Crystal, Symmetry, Case, Method, Remark, Result
MnCoTe2S2, Pm, +3.6% biaxial strain in the (001) plane, DFT (PBE), doubtful, DOS within ~0.2 eV of EF 0.655 states/eV per atom; spin polarization near EF 14.33 %; maximum local spin moment 2.795 Bohr magnetons; total energy per atom referenced to zero strain 18.75 meV/atom; mean in-plane stress σ∥ (positive = tensile) 4.205 GPa
monoclinic IrNi3Si4, Pm, under biaxial strain of -0.75% in the (010) plane, rSCAN, -, DOS within ~0.2 eV of EF 0.256 states/eV per atom
cubic ordered Sn0.875Ge0.125, P-43m, -, DFT (PBEsol), -, DOS within ~0.2 eV of EF 0.078 states/eV per atom
trigonal NiAl, P-3m1, in the unit cell of TiAl, r2SCAN+rVV10, -, DOS within ~0.2 eV of EF 0.724 states/eV per atom; mean carrier speed at the Fermi energy 3.869 10⁵ m/s
cubic FeCoPt2, Fm-3m, -, DFT (PBEsol), not the ground state; doubtful, DOS within ~0.2 eV of EF 1.457 states/eV per atom; mean carrier speed at the Fermi energy 2.438 10⁵ m/s; spin polarization near EF -81.12 %
fcc Ta, -, -, DFT (PBEsol), -, DOS within ~0.2 eV of EF 1.196 states/eV per atom; mean carrier speed at the Fermi energy 5.744 10⁵ m/s
Ni2NBr, P3m1, at 20 GPa, revPBE, -, DOS within ~0.2 eV of EF 0.986 states/eV per atom
HfZr2TiSi4, Pmm2, at 8 GPa, DFT (LDA), -, DOS within ~0.2 eV of EF 0.465 states/eV per atom